Calculated properties

| Formula | Space group | System | Functional | Result |
|---|---|---|---|---|
| LaNiGa2 | Cmcm | - | PBEsol | volume per atom 19.2 A^3/atom |
| DyO4V | P6222 | - | PBEsol | formation enthalpy -2.96 eV atom⁻¹ |
| AlS3Y | Pnma | P at the S position (P_S) | the study of a defect (r²SCAN+rVV10, against HSE06's band edges) | ΔE_f of the defect at midgap under optimal growth conditions for its formation 1.16 eV |
| YbSi2 | I41/amd | (107) surface | r²SCAN+rVV10 | surface energy per unit area 1.14 J m-2 |
| Cl12Hg3Na2Pb | C2/m | - | HSE06+D3 | total magnetic moment per atom 0.00 μB/atom |
| ZnRh2Se4 | Fd-3m | interstitial H | the study of a defect (r²SCAN, against HSE06's band edges) | ΔE_f of the defect at midgap under optimal growth conditions for its formation 1.70 eV |
| LaNi4Sn2 | P42/mnm | - | r2SCAN | formation enthalpy -0.23 eV atom⁻¹ |
| F2N2O2Th3 | P-3m1 | - | vdW-DF3-opt2 | formation enthalpy -3.26 eV atom⁻¹ |